Computed values

With DFT (r2SCAN), we obtain for F GB diffusion in fcc Rh (along the Σ3(111)[11̄0] STGB) (remark: this method missed its lab check) an E_m of the substitutional F–Rh vacancy pair along [11̄0] of 1.77 eV, an E_m of the substitutional F–Rh vacancy pair along [112̄] of 1.77 eV, a fluorine interstitial migration energy in the [11̄0] direction of 0.84 eV and a fluorine interstitial migration energy in the [112̄] direction of 0.84 eV.